Computed values

formula, system, method, remark, result
amorphous Ga2O3, "one He atom, at one cell's bottleneck, in a ring of 5 Ga and 5 O atoms, centred 1.7 Å from the nearest atom of the undisturbed glass, closest contact He to O 1.98 Å", PBE0-D3(BJ) on r2SCAN+rVV10 geometries, not checked against measurements; a learned potential made the glass, "activation energy for permeation, from the gas phase to the top of the easiest path through the glass 1.18 eV; diffusion energy barrier ΔE_diff (top of the easiest pathway through the glass, with the lowest-energy site as zero) 0.99 eV"
densified amorphous SiO2, "one triplet O2 molecule, at one cell's bottleneck, in a ring of 10 Si and 10 O atoms, centred 1.96 Å from the nearest atom of the undisturbed glass, closest contact O to O 2.38 Å", r2SCAN+rVV10, not checked against measurements; the glass is a bond-switching model; the search can miss sites where the gas takes an electron or reacts, "activation energy for permeation, from the gas phase to the top of the easiest path through the glass 0.94 eV; diffusion energy barrier ΔE_diff (top of the easiest pathway through the glass, with the lowest-energy site as zero) 1.26 eV; zero-point vibrational energy correction to the permeation barrier height 0.05 eV"
"OH-containing amorphous SiO2 (OH/Si molar ratio 1/6, cell composition Si36O75H6)", "one He atom, at one supercell's bottleneck, with a closest He–O contact of 2.55 Å and its centre 2.49 Å from the nearest atom of the empty host", PBE0-D3(BJ) on r2SCAN+rVV10 geometries, not checked against measurements; the glass is a bond-switching model, "activation energy for permeation, from the gas phase to the top of the easiest path through the glass 0.05 eV; diffusion energy barrier ΔE_diff (top of the easiest pathway through the glass, with the lowest-energy site as zero) 0.11 eV"
a-Si2N2O, one H2 molecule, r2SCAN on r2SCAN+rVV10 geometries, not checked against measurements; a learned potential made the glass, "permeation energy barrier ΔE_perm (top of the easiest pathway through the glass, with the free gas as zero), median value for 5 cells 1.29 eV; median diffusion barrier over 5 cells (highest point on the lowest-barrier path through the glass, relative to the lowest-energy site) 1.24 eV"
"hydrogenated amorphous silicon, with 10% H (modelled as H12Si108)", one Ne atom, r2SCAN on r2SCAN+rVV10 geometries, "not checked against measurements; a learned potential made the glass; in some cells the top is approximate, as no saddle converged", "permeation energy barrier ΔE_perm (top of the easiest pathway through the glass, with the free gas as zero), median value for 5 cells 2.21 eV; median diffusion barrier over 5 cells (highest point on the lowest-barrier path through the glass, relative to the lowest-energy site) 1.95 eV"
phosphosilicate glass with one P to eight Si (modelled as Si32P4O74), "one He atom, at one cell's bottleneck, in a ring of 5 Si, 1 P and 6 O atoms, centred 2.12 Å from the nearest atom of the undisturbed glass, closest contact He to O 2.33 Å", r2SCAN on r2SCAN+rVV10 geometries, not checked against measurements; the glass is a bond-switching model, "activation energy for permeation, from the gas phase to the top of the easiest path through the glass 0.35 eV; diffusion energy barrier ΔE_diff (top of the easiest pathway through the glass, with the lowest-energy site as zero) 0.34 eV"
fluorosilicate glass (SiOF) with 7% F (modelled as Si36F8O68), "one triplet O2 molecule, at one cell's bottleneck, in a ring of 11 Si and 11 O atoms, centred 2.22 Å from the nearest atom of the undisturbed glass, closest contact O to O 2.60 Å", rev-vdW-DF2 on r2SCAN+rVV10 geometries, not checked against measurements; the glass is a bond-switching model; the search can miss sites where the gas takes an electron or reacts, "activation energy for permeation, from the gas phase to the top of the easiest path through the glass 0.42 eV; diffusion energy barrier ΔE_diff (top of the easiest pathway through the glass, with the lowest-energy site as zero) 0.69 eV"
a-Ta2O5, "one Ar atom, in the ring of 5 Ta and 5 O forming one cell's limiting constriction, whose centre lies 1.99 Å from the nearest atom of the undistorted network, shortest contact 2.47 Å for Ar···O", r2SCAN+rVV10, not checked against measurements; a learned potential made the glass; bonds of the glass change, "activation energy for permeation, from the gas phase to the top of the easiest path through the glass 3.25 eV; diffusion energy barrier ΔE_diff (top of the easiest pathway through the glass, with the lowest-energy site as zero) 3.08 eV; zero-point vibrational energy correction to the permeation barrier height 0.03 eV"
a-Nb2O5, "one H2 molecule, in the ring of 6 Nb and 6 O forming one cell's limiting constriction, whose centre lies 1.95 Å from the nearest atom of the undistorted network, shortest contact 1.93 Å for H···O", r2SCAN+rVV10, not checked against measurements; a learned potential made the glass, "activation energy for permeation, from the gas phase to the top of the easiest path through the glass 0.70 eV; diffusion energy barrier ΔE_diff (top of the easiest pathway through the glass, with the lowest-energy site as zero) 0.86 eV; zero-point vibrational energy correction to the permeation barrier height 0.15 eV"
a-Si4O5N2, "one Ne atom, bottleneck of one simulation box, ring composition Si7N2O5, nearest atom of the unperturbed glass 2.11 Å from the center, minimum guest–host separation r(Ne···N) = 2.31 Å", r2SCAN+rVV10, "not checked against measurements; a learned potential made the glass; the barrier is only a lower bound for its path; the top is approximate, as no saddle converged", "activation energy for permeation, from the gas phase to the top of the easiest path through the glass 0.95 eV; diffusion energy barrier ΔE_diff (top of the easiest pathway through the glass, with the lowest-energy site as zero) 1.10 eV; zero-point vibrational energy correction to the permeation barrier height 0.03 eV"
organosilicate glass (SiCOH) with 25% of the bridging O atoms replaced by CH2 (Si32C16O48H32 supercell), "one NH3 molecule, at one cell's limiting aperture, a ring window of 9 Si, 3 C and 6 O atoms, centered 2.07 Å from the closest atom of the undeformed glass, nearest contact H–O 1.94 Å", r2SCAN+rVV10, not checked against measurements; the glass is a bond-switching model, "activation energy for permeation, from the gas phase to the top of the easiest path through the glass 0.27 eV; diffusion energy barrier ΔE_diff (top of the easiest pathway through the glass, with the lowest-energy site as zero) 0.75 eV; zero-point vibrational energy correction to the permeation barrier height 0.09 eV"
amorphous silicon oxycarbide with 9% C and no H (modelled as Si42C10O64), "one Kr atom, at one cell's bottleneck, in a ring of 7 Si and 7 O atoms, centred 2.28 Å from the nearest atom of the undisturbed glass, closest contact Kr to O 2.65 Å", r2SCAN+rVV10, not checked against measurements; the glass is a bond-switching model, "activation energy for permeation, from the gas phase to the top of the easiest path through the glass 1.59 eV; diffusion energy barrier ΔE_diff (top of the easiest pathway through the glass, with the lowest-energy site as zero) 1.91 eV; zero-point vibrational energy correction to the permeation barrier height 0.02 eV"
porous organosilicate glass (SiCOH) with two methyl groups to three Si (modelled as Si27C18O45H54), "one Kr atom, at one cell's bottleneck, centred 2.64 Å from the nearest atom of the undisturbed glass, closest contact Kr to H 2.87 Å", PBE0-D3(BJ) on r2SCAN+rVV10 geometries, "not checked against measurements; the glass is a bond-switching model; a lower path may be missing; the top is approximate, as no saddle converged", "activation energy for permeation, from the gas phase to the top of the easiest path through the glass -0.16 eV; diffusion energy barrier ΔE_diff (top of the easiest pathway through the glass, with the lowest-energy site as zero) 0.07 eV"
a-InGaZnO4, "one He atom, at the bottleneck window of one cell, a ring made up of 3 Ga, 2 In, 1 Zn and 6 O, centered 1.22 Å from the nearest atom of the guest-free glass, shortest contact r(He···O) = 2.02 Å", r2SCAN+rVV10, not checked against measurements; a learned potential made the glass; bonds of the glass change, "activation energy for permeation, from the gas phase to the top of the easiest path through the glass 1.49 eV; diffusion energy barrier ΔE_diff (top of the easiest pathway through the glass, with the lowest-energy site as zero) 1.43 eV; zero-point vibrational energy correction to the permeation barrier height 0.07 eV"
hydrogenated amorphous SiCN with 39 atomic percent hydrogen (simulated as Si36N22C28H54), "one N2 molecule, at one supercell's bottleneck, with a closest N–H contact of 2.41 Å and its centre 1.78 Å from the nearest atom of the empty host", r2SCAN+rVV10, "not checked against measurements; the glass is a bond-switching model; the top is approximate, as no saddle converged", "activation energy for permeation, from the gas phase to the top of the easiest path through the glass 0.12 eV; diffusion energy barrier ΔE_diff (top of the easiest pathway through the glass, with the lowest-energy site as zero) 0.37 eV; zero-point vibrational energy correction to the permeation barrier height 0.03 eV"
amorphous SiOCN with 11% H (modelled as Si40O40N18C10H14), "one H2 molecule, at one cell's bottleneck, in a ring of 9 Si, 6 N and 3 O atoms, centred 1.67 Å from the nearest atom of the undisturbed glass, closest contact H to H 1.83 Å", PBE0-D3(BJ) on r2SCAN+rVV10 geometries, not checked against measurements; the glass is a bond-switching model, "activation energy for permeation, from the gas phase to the top of the easiest path through the glass 0.14 eV; diffusion energy barrier ΔE_diff (top of the easiest pathway through the glass, with the lowest-energy site as zero) 0.31 eV"
a-Al2O3, "one H2 molecule, diffusion bottleneck in one simulation cell, ring of 4 Al + 4 O, center 1.73 Å from the nearest unperturbed host atom, closest contact d(H–Al) = 1.83 Å", PBE0-D3(BJ) on r2SCAN+rVV10 geometries, not checked against measurements; a learned potential made the glass, "activation energy for permeation, from the gas phase to the top of the easiest path through the glass 2.16 eV; diffusion energy barrier ΔE_diff (top of the easiest pathway through the glass, with the lowest-energy site as zero) 2.13 eV"
a-C:H network whose H atomic fraction is 36% (represented by C96H54), "one NO molecule, at one supercell's bottleneck, with a closest N–H contact of 1.81 Å and its centre 1.7 Å from the nearest atom of the empty host", PBE0-D3(BJ) on r2SCAN+rVV10 geometries, not checked against measurements; the glass is a bond-switching model; the search can miss sites where the gas takes an electron or reacts, "activation energy for permeation, from the gas phase to the top of the easiest path through the glass 0.87 eV; diffusion energy barrier ΔE_diff (top of the easiest pathway through the glass, with the lowest-energy site as zero) 1.16 eV"
Si30C10O55H30 supercell representing OSG (SiCOH) with 1 terminal methyl per 3 Si, "one CO2 molecule, at one supercell's bottleneck, with a closest O–H contact of 2.35 Å and its centre 2.36 Å from the nearest atom of the empty host", r2SCAN+rVV10, "not checked against measurements; the glass is a bond-switching model; one of the path's saddles is unconfirmed, so the barrier may be too low", "activation energy for permeation, from the gas phase to the top of the easiest path through the glass 0.41 eV; diffusion energy barrier ΔE_diff (top of the easiest pathway through the glass, with the lowest-energy site as zero) 0.88 eV; zero-point vibrational energy correction to the permeation barrier height 0.04 eV"
"SiN:H (amorphous, H content 20 at.%, model Si44N62H26)", "one HF molecule, in the ring of 9 Si and 9 N forming one cell's limiting constriction, whose centre lies 1.58 Å from the nearest atom of the undistorted network, shortest contact 1.40 Å for H···N", PBE0-D3(BJ) on r2SCAN+rVV10 geometries, "not checked against measurements; the glass is a bond-switching model; for the intact gas, which may also react with the glass", "activation energy for permeation, from the gas phase to the top of the easiest path through the glass -0.04 eV; diffusion energy barrier ΔE_diff (top of the easiest pathway through the glass, with the lowest-energy site as zero) 0.56 eV"
"SiBCN (amorphous, 8 at% H, model formula Si28B24N54C8H10)", "one N2 molecule, at one cell's bottleneck, in a ring of 3 Si, 2 B, 1 C and 4 N atoms, centred 1.17 Å from the nearest atom of the undisturbed glass, closest contact N to N 2.26 Å", rev-vdW-DF2 on r2SCAN+rVV10 geometries, "not checked against measurements; the glass is a bond-switching model; for the intact gas, which may also react with the glass; counted from a lower form of the glass", "activation energy for permeation, from the gas phase to the top of the easiest path through the glass 4.02 eV; diffusion energy barrier ΔE_diff (top of the easiest pathway through the glass, with the lowest-energy site as zero) 4.17 eV"
"a-SiC:H (42 at.% H, Si40C44H60)", "one CO molecule, one cell, at the bottleneck, ring composition Si10C10, d(center–nearest atom, pristine glass) = 1.61 Å, contact d_min = 1.85 Å (C···H)", r2SCAN+rVV10, "not checked against measurements; the glass is a bond-switching model; for the intact gas, which may also react with the glass", "activation energy for permeation, from the gas phase to the top of the easiest path through the glass 1.73 eV; diffusion energy barrier ΔE_diff (top of the easiest pathway through the glass, with the lowest-energy site as zero) 2.09 eV; zero-point vibrational energy correction to the permeation barrier height 0.05 eV"
a-Al3O3N, "one He atom, at one cell's limiting aperture, a ring window of 5 Al, 1 N and 4 O atoms, centered 1.67 Å from the closest atom of the undeformed glass, nearest contact He–O 2.00 Å", r2SCAN+rVV10, not checked against measurements; a learned potential made the glass, "activation energy for permeation, from the gas phase to the top of the easiest path through the glass 1.73 eV; diffusion energy barrier ΔE_diff (top of the easiest pathway through the glass, with the lowest-energy site as zero) 1.64 eV; zero-point vibrational energy correction to the permeation barrier height 0.09 eV"
a-HfSiO4, "one Ar atom, at one cell's limiting aperture, a ring window of 3 Hf, 4 Si and 7 O atoms, centered 1.96 Å from the closest atom of the undeformed glass, nearest contact Ar–O 2.47 Å", r2SCAN on r2SCAN+rVV10 geometries, not checked against measurements; a learned potential made the glass; bonds of the glass change, "activation energy for permeation, from the gas phase to the top of the easiest path through the glass 2.33 eV; diffusion energy barrier ΔE_diff (top of the easiest pathway through the glass, with the lowest-energy site as zero) 2.04 eV"